{"formula": "IrSi", "sg": "Pnma", "case": "P migration by the interstitial mechanism, at rest P takes a site of Si and pushes that atom out, at the highest saddle for diffusion in three dimensions, P next to 4 Si and 6 Ir, host Si displaced off the lattice sites", "xc": "DFT-r2SCAN", "nearest P–Si separation [Å]": 2.31, "nearest P–Ir separation [Å]": 2.32, "distance from P to the nearest ideal Si lattice site (vacant) [Å]": 1.67}